DFT results

## N at the Σ7 (321)[-111] symmetric tilt grain boundary in bcc Mo, interstitial, 5.38 solute atoms per nm²
r²SCAN + Landauer transport results
remark: this method missed its lab check on pure metals' clean boundaries; the solute changed the boundary's structure; may not be converged
specific resistance added to the clean boundary's: 0.317 fΩ m²
specific resistance: 1.08 fΩ m²
mean electron reflection probability: 56.4 %
Landauer conductance per area: 0.5203 ×10¹⁵ S/m²

## gaseous BMe(AsH3), name: (arsine)(methyl)boron
PBE0-D3(BJ)//ωB97X-D3(BJ) results
remark: not checked against measurements; the ion is at best metastable
anion vertical detachment energy: 0.74 eV

## gas-phase protolysis Si(CH3)3(N(CH3)2) + HCl → SiCl(CH3)3 + HN(CH3)2
r²SCAN-D4//ωB97X-D3(BJ) results
reaction enthalpy at 298 K: -59.0 kJ/mol

## gas-phase dissociative ionization e⁻ + AlMe2(nPr) → AlMe2 + nPr⁺ (rearranged) + 2 e⁻
CCSD(T)//ωB97X-D3(BJ) results
remark: not checked against measurements
thermochemical threshold energy at 0 K: 10.63 eV

## CH3CH(CH3)NC* → CH3CH(CH2)NC* + H* on Ni(111)
rev-vdW-DF2 results
remark: not checked against measurements
reaction energy (each species adsorbed separately): 0.37 eV

## wurtzite aluminum nitride in P63mc, no. 186, O_N defect, charge state +1, free-carrier scattering neglected, defect concentration 1 × 10²⁰ cm⁻³, T = 300 K, RTA
PBEsol (partly with r²SCAN force constants) + T-matrix and Boltzmann transport results
remark: the same calculation in r2SCAN missed its lab check on dopants that give free carriers; the defect's scattering is probably a little low
phonon frequency (below which 50% of the heat is carried): 4.7 THz
phonon mean free path (below which 50% of the heat is carried): 310 nm

## hydrogenated amorphous silicon carbonitride (SiCN:H) with 39% H (modelled as Si36N22C28H54), reaction Si-CH3 + HCl → Si-Cl + CH4 of one molecule with one Si-CH3 bond, at one 1.87 Å bond picked for a low transition state and for a low product, with the attacked Si bonded to 2 N and 2 C, and the leaving C to 3 H and 1 Si at angles of 110°, 111° and 113° to the bond
transition-state theory on r²SCAN+rVV10 results
remark: not checked against measurements; the glass is a bond-switching model; the highest of 2 saddles; no tunnelling or back reaction
log10 of the prefactor in s⁻¹ (including the zero-point term, 25 °C): 13.6
log10 of the rate constant in s⁻¹ (once the molecule is beside the bond, 400 °C): 7.8
log10 of the rate per bond in s⁻¹ (in equilibrium with the gas at 1 bar, 400 °C): -0.2
log10 of the prefactor in s⁻¹ (including the zero-point term, 400 °C): 13.1
log10 of the rate constant in s⁻¹ (once the molecule is beside the bond, 900 °C): 9.9
log10 of the rate per bond in s⁻¹ (in equilibrium with the gas at 1 bar, 900 °C): 2.5

## N2O adsorbed on a bare amorphous InGaZnO4 slab, undissociated, 0.86 molecules/nm²
RPBE-D3//r²SCAN+rVV10 results
remark: not checked against measurements; one small patch, and a learned potential made the glass
adsorption energy (negative if bound): -0.43 eV

## reaction Ru(cod)(CO)3(g) + 4 N2H4(g) → Ru(s) + 8 HCN(g) + 3 CO(g) + 10 H2(g), cod: 1,5-cyclooctadiene
CCSD(T) with measured sublimation enthalpies results
reaction enthalpy at 298 K: 7.33 eV

## gas-phase dissociative ionization e⁻ + Se(SiMe3)F → SeF⁺ + SiMe3 + 2 e⁻
PBE0-D3(BJ)//ωB97X-D3(BJ) results
remark: not checked against measurements
thermochemical threshold energy at 0 K: 13.07 eV

## Sc,Nb-codoped polar orthorhombic ZrO2 (Pca2₁) with 6.25% Sc and 6.25% Nb on the cation sites, σ = 0, Zr28Sc2Nb2O64 SQS (one configuration), monodomain, direction 1 = longest axis, direction 3 = +P defined from the fluorite structure
HSE results
remark: not checked against measurements
elastic constant C11: 328 GPa
elastic constant C22: 396 GPa
elastic constant C33: 390 GPa
elastic constant C23: 126 GPa
elastic constant C13: 89 GPa
elastic constant C12: 123 GPa

## alpha-quartz SiO2 in P3221, As on Si's site next to N on O's site, charge +1, spin 1/2, about C1 symmetry, nucleus: Si with 3 O at 1.59 to 1.60 Å and 1 N at 1.76 Å, 1.76 Å from the atom with the most spin
DD-PBE0 on HSE06 geometries results
remark: the isotropic part lacks core polarization
isotropic ²⁹Si hyperfine coupling a: 34.0 MHz
axial ²⁹Si hyperfine coupling b (A∥ = a + 2b): -0.15 MHz

## 4H-silicon carbide, Al_Si defect, 4H polytype, charge 0, spin 1/2, on the hexagonal site of Si, about C1 symmetry, nucleus: C with 3 Si at 1.85 to 1.86 Å and 1 Al at 2.01 Å, with the most spin
r²SCAN on HSE06 geometries results
remark: the cell is far too small for this state; sensitive to the k-mesh; rough, as it's sensitive to the k-mesh; in a test radical the isotropic part was over 25% off the all-electron value
isotropic ¹³C hyperfine coupling a: 10.6 MHz
axial ¹³C hyperfine coupling b (A∥ = a + 2b): 8.66 MHz

## bare Cu(111), reaction Ru(dmbd)(CO)3 → Ru(CO)3* + dmbd* (Ru(dmbd)(CO)3 = tricarbonyl(2,3-dimethylbutadiene)ruthenium) at a full inhibitor layer of ethanol (bound by EtOH → C2H5O* + ½ H2; 4.7 per nm²), less one molecule per cell,, 1.48 nm² cell
r²SCAN+rVV10 results
remark: not checked against measurements; the inhibitors move aside, over an unknown barrier
reaction energy (from the separated reactants to the adsorbed products): -0.93 eV

## Lu–Hf pair (neutral atoms, isolated), lowest electronic state found, relative to the separated-atom limit
scalar-relativistic ωB97M-V results
remark: not checked against measurements
interaction energy (0.4 Å apart): 9729.4 eV
interaction energy (0.45 Å apart): 6737.2 eV
interaction energy (0.5 Å apart): 4776.0 eV
interaction energy (0.6 Å apart): 2448.1 eV
interaction energy (0.7 Å apart): 1310.2 eV
interaction energy (0.8 Å apart): 738.8 eV

## F⁻-induced Ge–Si bond scission in the SiGe model cluster GeH(GeH3)(SiH3)-SiH3 in water, 3 additional explicit water molecules, 1 M etchant, direct pathway without an adduct, not the lowest path found
ωB97M-V/SMD//B3LYP-D4 results
remark: this method missed its lab check; rough, as a constrained structure stands in for a saddle; ωB97M-V's barriers for Ge and SiGe are far above those from measured etch rates
Gibbs energy barrier at 25 °C (largest rise from the reactants or any minimum reached first): 181.3 kJ/mol

## gas-phase reaction InH2(OEt) → InH3 + MeCHO
r²SCAN-D4//PBE0-D3(BJ) results
remark: not checked against measurements
reaction enthalpy at 298 K: 104.2 kJ/mol

## splitting of a free SnCl4(PH3) molecule into neutral SnCl3(PH3) and Cl fragments
PBE0-D3(BJ)//ωB97X-D3(BJ) results
remark: not checked against measurements
bond dissociation energy at 0 K: 3.36 eV

## gas-phase reaction HfBr4 + HF → HfFBr3 + HBr
PBE0-D3(BJ) results
reaction enthalpy at 298 K: -16.8 kJ/mol
reaction entropy at 298 K and 1 bar: 20 J/(mol K)

## monoclinic HfO2 in P21/c, As on Hf's site, net spin 1 μB at charge -4 and 0 μB at charge -5
r²SCAN results
remark: it has rearranged away from the named sites; one charge is never the lowest (negative U); the host also self-traps holes; such values missed their lab check
emission width at 0 K (hole capture at charge -5): 0.44 eV

## pair of identically oriented H-MoTe2 monolayers gliding over each other from AbA BcB to AbA CaC stacking, compressed along the stacking direction at 8 GPa, stacking written bottom first, anions in caps
optB86b-vdW results
remark: the same calculation in r2SCAN+rVV10 missed its lab check; sensitive to the choice of valence shells
width of a shear domain wall (Frenkel-Kontorova model): 1.60 nm

## aqueous-phase Si–O bond scission by H3PO4 + H3O⁺ in the SiO2 model cluster Si(OSiH3)F2-OSiH3, 3 extra explicit H2O, [preassociated etchant] = 1 M, associative mechanism
B3LYP-D4/C-PCM results
remark: this method missed its lab check
Gibbs energy rise at 25 °C (between the two points that set ωB97M-V's barrier): 58.2 kJ/mol

## Rh/Ti/Rh sandwich with fcc (111) leads and a 4-plane hcp Ti(0001) spacer, bottom-to-top order, 16:13:16 commensurate interface supercell (surface cells per layer), max. strain 1%, layer-to-layer twist of close-packed rows 14°, then 14°, top and bottom electrodes aligned
r²SCAN results
remark: this method missed its lab check; an idealized interface
work of adhesion (between the Ti and the upper Rh): 5.43 J/m²

## orthorhombic antimony triselenide in Pnma, no. 62, In_Sb defect, substitutional on Wyckoff site 4c, surrounded by 5 selenium atoms at a mean 2.84 Å, atoms taken from and returned to the pure elements
HSE results
remark: a lower state may be missing; not checked against measurements
formation energy with Fermi level at valence band top (charge -2): 1.98 eV